DFT results

Compound	Symmetry	Case	Method	Result	measured
kesterite copper zinc silicon sulfide	-	-	HSE06	me* 0.24 m_0	-
Ti₂FeNi₉	No. 123	-	EAM (force field)	average volume per atom 11.8 Å³ per atom	-
Cd3Bi2S2Cl8	C2/m	-	r2SCAN+D4	computed min. direct gap 3.118 eV	-
Ag₇Cu₃	No. 12	-	r2SCAN+D3(BJ)-ATM	computed E_gap 0.00 eV	-
K₂CdSi	No. 63	-	PBEsol	average volume per atom 32.2 Å³ per atom	-
phi-AgIn₂	-	-	PBEsol+D3(BJ)	computed E_gap 0.00 eV	band gap 0 eV (C16, a metal, no gap)
Al3BAs3Sb	Amm2	-	OFR2	computed min. direct gap 0.858 eV	-
CrAg₅	No. 65	spins 120° spiral	LDA	net magnetic moment μ 0.00 μB/atom	-